Calculated properties

| formula | space group | system | theory | remark | result |
|---|---|---|---|---|---|
| amorphous In-Zn-O with In:Zn = 1:5 | - | O atom (of a hydroxyl; neighbours Zn at 2.01 Å (which has 4 O), Zn at 2.10 Å (4 O), In at 2.15 Å (5 O); H at 0.997 Å; 1.0 Å from the defect) at interstitial H (charge +1; as a hydroxyl; nearest metals Zn at 2.4 Å, Zn at 2.4 Å, Zn at 2.5 Å, Zn at 2.6 Å and Zn at 2.7 Å) | LAK with a full core hole on r²SCAN geometries | such values missed their lab check; a learned potential made the glass; includes a lasting rearrangement of the glass | defect-induced shift of the same atom's O K-edge onset 2.10 eV; E_centroid(with defect) − E_centroid(without defect) for the same atom's O K-edge absorption 1.42 eV |
| substitutional V on the Ta site in amorphous Ir45Ta55 | - | arithmetic mean over sites | PBEsol on r²SCAN geometries | not checked against measurements; a learned potential made the glass; only 2 sites gave a value; sites were chosen for an easy hop of the host's atom | binding energy with an adjacent tantalum vacancy, positive when binding is favorable -0.65 eV; ΔE‡ for the hop into a neighboring Ta vacancy 0.73 eV |
| argutite (GeO2) | - | nitrogen–hydrogen defect pair (N_O–H_i), charge 0, Cs symmetry, local vibrational mode: the highest of 3, mainly a stretch of N-H | HSE06 at r²SCAN's lattice | - | harmonic wavenumber ν̃ 3449 cm-1 |
| intermetallic Al8Mo3 | #12 | carbon–vacancy defect pair (C_i–V_Mo), vacancy on the 4i Mo site, in a hole beside the vacant site, cell with β = 101° | RPBE + defect scattering theory | not checked against measurements; only the initial slope, as a whole at.% may add far less; may not be converged with the cell's size | average residual resistivity per at.% over crystal directions, dilute limit 11900 μΩ cm per at.% |